First-principles data

compound  space group  theory  net spin moment [Bohr magnetons per atom]
Ni5Au4Ga6  I4/mmm  DFT-r2SCAN  0.00
ScHf3N5  Cm  DFT-r2SCAN  0.00